DFT results

1. ordered Hg0.375Zn0.625S [Pm], In_Zn center (site 4 of 5), 1/10 substitution: r2SCAN+D3(BJ) computed largest Eg near the Fermi energy 0.992 eV, computed ε(lowest unoccupied) − ε(highest occupied) 0.000 eV
2. SrLa2ZrO6 [R3], neutral Sr-on-La antisite (site 1 of 2), 70-atom cell: r²SCAN computed largest Eg near the Fermi energy 4.703 eV, computed ε(lowest unoccupied) − ε(highest occupied) 0.000 eV